DFT results

As1 Sb3 in R-3m, no. 166 by SevenNet-l3i5 (machine-learned potential) (remark: without LO-TO splitting) → maximum zone-center phonon frequency (no LO-TO splitting) 177 1/cm
Co2 Ni1 Pt1 in P4/mmm, no. 123 by GGA-PBEsol → bulk modulus K 242 GPa
Al1 As1 Ga2 In1 P3 in Cm, no. 8 by r2SCAN+D4 → direction-averaged optical dielectric constant 9.329, polarization-averaged long-wavelength refractive index 3.054
GaAl2N3 in P-3m1 by GGA-PBEsol → lowest zone-center optical phonon frequency (negative if imaginary) 168.2 1/cm, average lattice thermal conductivity at 300 K 19.62 W/mK, lattice thermal conductivity κ_L along c at 300 K 17.07 W/mK, directionally averaged lattice thermal conductivity at 300 K without isotope scattering 19.74 W/mK
Cu4 In1 Sn1 in F-43m, no. 216, cell parameters taken from InNbCu4 by MACE-MPA-0 (machine-learned potential) (remark: without LO-TO splitting) → maximum zone-center phonon frequency (no LO-TO splitting) 314 1/cm
As1 Ba1 Cd1 H1 in P4/nmm, no. 129 by r2SCAN meta-GGA → lowest zone-center optical phonon frequency (negative if imaginary) 59.40 1/cm
C3 Ta3 Ti2 W1 in P3m1, no. 156 by GGA-PBEsol → enthalpy of formation -0.60 eV per atom
Cs2 K2 P2 Zn1 in R-3m, no. 166, +0.75% equibiaxial strain in (11-20) by GGA-PBEsol → energy relative to the unstrained structure 0.422 meV atom⁻¹, average in-plane stress (σ_xx + σ_yy)/2 (tensile > 0) 0.239 GPa
cubic perovskite BaMoO3 in Pm-3m, no. 221, +3.6% equibiaxial strain in (001) by HSE06 hybrid DFT → DOS within ~0.2 eV of E_F 0.347 states/eV per atom, energy relative to the unstrained structure 23.09 meV atom⁻¹, average in-plane stress (σ_xx + σ_yy)/2 (tensile > 0) 9.317 GPa
Fe1 Nb1 Ta1 in Imma, no. 74 by SG4 → DOS within ~0.2 eV of E_F 1.107 states/eV per atom
Au2 In1 Ni1 in I4/mmm, no. 139 by PET-OMat-S (machine-learned potential) → bulk modulus K 125 GPa
Bi2 S2 Se1 in R-3m, no. 166 by rVV10 → V/N 27.9 A^3/atom
Ni2PtAg3Bi6 in R-3, +1% biaxial strain in the (0001) plane by AM05 → DOS within ~0.4 eV of E_F 0.419 states/eV per atom
Ta5 Zr1 in P2/m, no. 10 by GGA-PBEsol → lattice parameter along the a axis 4.710 angstrom, unit cell dimension b 3.298 angstrom, c-axis lattice parameter 7.427 angstrom, density 15.08 g/cm³, mean distance to the closest neighbouring atom 2.821 angstrom, average distance between Zr and its 8 nearest neighbours 2.918 angstrom
Co1 Pt8 in I4/mmm, no. 139, +0.75% equibiaxial strain in (001) by GGA-PBEsol → V/N 14.7 A^3/atom
Cu3 In1 Mg3 in R-3m, no. 166 by HSE06 hybrid DFT (remark: doubtful) → DOS within ~0.2 eV of E_F 0.312 states/eV per atom